Ga₂SSe, freestanding sheet, two layers, parallel, S over Se | rSCAN (remark: doubtful) | E_vac − E_VBM 5.88 eV
S₂Sn, freestanding sheet, two layers, parallel, S over a deeper S | optB88-vdW | E_vac − E_VBM 6.93 eV
HfSSe, sheet, two layers, turned 180°, S over S | DFT-LDA | E_vac − E_VBM 5.80 eV
InGaSe2, sheet, two layers, parallel, Se over In | r²SCAN+D3(BJ) (remark: doubtful) | E_vac − E_VBM 6.05 eV
Se₂W, freestanding sheet, two layers, turned 180°, Se over W | DFT-LDA | E_vac − E_VBM 5.22 eV
SbScSeTe₂, freestanding sheet | PBE+D3(BJ) (remark: doubtful) | E_vac − E_VBM 5.69 eV
GaInS₂, freestanding sheet | r²SCAN+D3(BJ) (remark: doubtful) | E_vac − E_VBM 6.84 eV
Al2SeS, sheet, two layers, parallel, Se over Al | revPBE+D3(BJ) (remark: doubtful) | E_vac − E_VBM 5.81 eV
GeHgSe₂, freestanding sheet | rev-vdW-DF2 (remark: doubtful) | E_vac − E_VBM 5.63 eV
I₂Pb, freestanding sheet, two layers, parallel, I over a deeper I | HSEsol | E_vac − E_VBM 6.94 eV
BiSbSe₂Te, freestanding sheet, two layers, turned 180°, Se over Se | HSE06 hybrid DFT (remark: doubtful: the result may have an error that comes from the set-up or the analysis) | E_vac − E_VBM 5.88 eV
Bi₂Se₂Te, freestanding sheet, two layers, parallel, Se over Se | HSE06@PBE | E_vac − E_VBM 6.02 eV
InS, freestanding sheet, two layers, parallel, S over S | PBE+D3(BJ) | E_vac − E_VBM 6.18 eV
PtSSe, sheet, two layers, parallel, S over S | DFT (PBE) (remark: doubtful) | E_vac − E_VBM 4.59 eV
PtSe₂, freestanding sheet, two layers, parallel, Se over Pt | PBE+D3(BJ) | E_vac − E_VBM 5.13 eV
GaInSSe, freestanding sheet, two layers, parallel, Se over In | r²SCAN+D3(BJ) (remark: doubtful) | E_vac − E_VBM 6.44 eV
WS2, sheet, two layers, parallel, S over S | PBE+D3(BJ) | E_vac − E_VBM 5.51 eV
BiScSe₂Te, freestanding sheet | MS2 (remark: doubtful) | E_vac − E_VBM 4.83 eV
SnSe2, sheet, two layers, parallel, Se over a deeper Se | HSE06@PBE | E_vac − E_VBM 6.37 eV
InTe, freestanding sheet, two layers, parallel, Te over In | DFT-LDA (remark: doubtful) | E_vac − E_VBM 5.17 eV
HfSe₂, freestanding sheet, two layers, parallel, Se over Se | DFT (PBE) | E_vac − E_VBM 5.49 eV
BiSSbTe₂, freestanding sheet, two layers, turned 180°, Te over Te | r²SCAN+rVV10 (remark: doubtful) | E_vac − E_VBM 6.22 eV
MoS2, sheet, two layers, parallel, S over S | LAK | E_vac − E_VBM 5.91 eV
InSe, freestanding sheet, two layers, turned 180°, Se over Se | PBE+D3(BJ) | E_vac − E_VBM 5.73 eV